Computed values

Compound & Space group & System & Method & Bulk modulus [GPa] \\
\hline
Fe$_4$LaCaGe$_4$ & P4/mmm & - & SevenNet-0 (machine-learned potential) & 47 \\
Al$_4$InP$_4$As & I$\bar{4}$ & - & PET-OMAD-S+D3(BJ) (machine-learned potential) & 81 \\
AlZnY$_2$ & P4/mmm & - & r2SCAN & 67 \\
InBaO$_3$ & Pm$\bar{3}$m & - & PBEsol & 114 \\
Ba2SrZr3O9 & Pmm2 & - & SevenNet-0 (machine-learned potential) & 147 \\
Ga$_4$AgCuPt$_2$ & Pm & - & MACE-MPA-0 (machine-learned potential) & 88 \\
Ag2MgSnSTe3 & Cc & on the lattice of Ag2CdSnSTe3 & PET-OMAD-S (machine-learned potential) & 39 \\
NiPt$_4$Fe$_5$ & P4/mmm & - & EAM (force field) & 194 \\
Be2HgSe3 & Cc & - & PET-OMAD-S+D3(BJ) (machine-learned potential) & 70 \\
PdCs$_2$Te$_2$ & Immm & - & SevenNet-l3i5+D3(BJ) (machine-learned potential) & 23 \\
TaLaSr$_2$O$_6$ & R$\bar{3}$ & - & r2SCAN & 131 \\
Cu2Pt & P-3m1 & - & PET-OMat-S (machine-learned potential) & 176 \\